Formula	Case	Theory	Remark	Result
initially bare cubic TaN(100), then modified (N replaced by 3 Cl: 2.6 per nm²)	recoil ejection of Cl from the surface, kick along the outward normal to the Cl atom, which has 1 Cl-Ta bond to the surface and is outermost, 0.77 nm² cell at 0 K	RPBE on r2SCAN geometries	not checked against measurements; may be of another electronic state than r2SCAN's	ΔE for removal of neutral Cl to infinity (all atoms frozen) 3.92 eV
clean Ge(100)-p(2×2) buckled-dimer surface after addition of 4.7 Cl atoms per nm²	recoil ejection of Cl from the surface, chlorine at the very top of the slab, attached through 1 Cl–Ge bond, recoiling perpendicularly outward, 0 K, 1.28 nm² cell	r2SCAN+rVV10 on r2SCAN geometries	the same calculation in r2SCAN missed its lab check on differences between elements' cohesive energies	ΔE for removal of neutral Cl to infinity (all atoms frozen) 3.65 eV
(2×1)-reconstructed Si(100) surface with one H per dimer atom, to which 2.5 HF per nm² are then added	recoil ejection of H from the surface, momentum imparted along the outward normal to H lying 0.31 Å below the uppermost atom and held to the surface by 1 H-Si bond, 1.18 nm² surface cell at 0 K	PBEsol on r2SCAN geometries	the same calculation in r2SCAN missed its lab check on differences between elements' cohesive energies	ΔE for removal of neutral H to infinity (all atoms frozen) 3.51 eV
(1̄11) surface of monoclinic HfO₂, hydroxylated with 2.3 terminal and 2.3 bridging OH groups per nm², after exchange of OH for F at 3.1 per nm²	recoil ejection of F from the surface, F bonded to 2 Hf atoms of the slab and 0.81 Å lower than the highest atom, initial velocity along the outward normal, 1.31 nm² supercell, T = 0 K	HSE06 on r2SCAN geometries	not checked against measurements	ΔE for removal of neutral F to infinity (all atoms frozen) 6.80 eV
Cl-modified Al(100) (3.1 Cl nm⁻² added to the bare surface)	recoil ejection of AlCl from the surface, kick along the outward normal to the group fragment of 1 Al and 1 Cl as a whole with ligands that it shared with its neighbours, which has 6 Al-Al and 1 Cl-Al bonds to the surface and whose Al lies 3.98 Å below the highest atom, 1.27 nm² cell at 0 K	RPBE on r2SCAN geometries	the same calculation in r2SCAN missed its lab check on differences between elements' cohesive energies	frozen-atom removal energy (to take neutral fragment of 1 Al and 1 Cl far away with every atom frozen) 2.38 eV
MgO(100) with each replaced O exchanged for 2 F, 11.4 per nm², starting from the bare surface	recoil ejection of MgF4 from the surface, collective kick of the MgF₄ unit (shared ligands in) along the surface normal, outward, 1 Mg–F and 7 F–Mg bonds to the surface, Mg at −0.45 Å relative to the highest atom, 1.41 nm² cell, 0 K	HSE06 on r2SCAN geometries	not checked against measurements; may be of another electronic state than r2SCAN's	frozen-geometry removal energy E_rem of neutral MgF₄ 18.63 eV
O-modified Cu(111) (9.1 O nm⁻² added to the bare surface)	recoil ejection of O from the surface, O bonded to 4 Cu atoms of the slab and 1.45 Å lower than the highest atom, initial velocity along the outward normal, 0.66 nm² supercell, T = 0 K	PBEsol on r2SCAN geometries	the same calculation in r2SCAN missed its lab check on differences between elements' cohesive energies	ΔE for removal of neutral O to infinity (all atoms frozen) 6.43 eV
reconstructed amorphous SiO₂ with OH, plus 5.5 HF per nm²	recoil ejection of SiF3 from the surface, recoil group: whole SiF₃, direction: outward normal, Si-O bonds to surface: 2, depth of group's Si below highest atom: 1.77 Å, cell: 1.45 nm², temperature: 0 K	HSE06 on r2SCAN geometries	not checked against measurements; a learned potential made the glass	frozen-geometry removal energy E_rem of neutral SiF₃ 9.99 eV
amorphous Si₂N₂O with NH₂, OH and NH at 1.7, 3.4 and 3.4 per nm² respectively	recoil ejection of NH from the surface, recoil group: whole NH, direction: outward normal, N-Si bonds to surface: 2, depth of group's N below highest atom: 1.94 Å, cell: 1.18 nm², temperature: 0 K	HSE06 on r2SCAN geometries	not checked against measurements; a learned potential made the glass	frozen-geometry removal energy E_rem of neutral NH 7.37 eV
fluorinated monoclinic ZrO2(-111), with 18.0 F per nm²	recoil ejection of F from the surface, kick 25° from the outward normal at a random open azimuth to the F atom, which has 1 F-Zr bond to the surface and is outermost, 1.33 nm² cell at 0 K	DFT-r2SCAN	not checked against measurements	ΔE for removal of neutral F to infinity (all atoms frozen) 6.61 eV
amorphous InGaZnO₄ with 2 F substituted for each O at 7.7 per nm², from the bare surface	recoil ejection of ZnF from the surface, kick along the outward normal to the group ZnF as a whole with ligands that it shared with its neighbours, which has 1 Zn-O, 3 Zn-F and 1 F-Ga bonds to the surface and whose Zn lies 1.01 Å below the highest atom, 1.16 nm² cell at 0 K	DFT-r2SCAN	not checked against measurements; a learned potential made the glass	frozen-geometry removal energy E_rem of neutral ZnF 8.88 eV
initially bare Mo(100), then modified (added Cl: 5.1 per nm²)	recoil ejection of Cl from the surface, kick along the outward normal to the Cl atom, which has 2 Cl-Mo bonds to the surface and is outermost, 0.79 nm² cell at 0 K	DFT-r2SCAN	this method missed its lab check on differences between elements' cohesive energies	ΔE for removal of neutral Cl to infinity (all atoms frozen) 4.64 eV
initially bare α-Al2O3(0001), then modified (O replaced by 2 F: 5.1 per nm²)	recoil ejection of AlF from the surface, kick along the outward normal to the group AlF as a whole, which has 2 Al-O and 2 Al-F bonds to the surface and whose Al lies 1.15 Å below the highest atom, 1.37 nm² cell at 0 K	DFT-r2SCAN	not checked against measurements	frozen-geometry removal energy E_rem of neutral AlF 11.63 eV
2×1-reconstructed Si₀.₅Ge₀.₅(100) with one H on each dimer atom, modified by adding O at 6.5 per nm²	recoil ejection of O from the surface, O bonded to 2 Si atoms of the slab and 1.21 Å lower than the highest atom, initial velocity along the outward normal, 1.22 nm² supercell, T = 0 K	RPBE on r2SCAN geometries	not checked against measurements	ΔE for removal of neutral O to infinity (all atoms frozen) 8.36 eV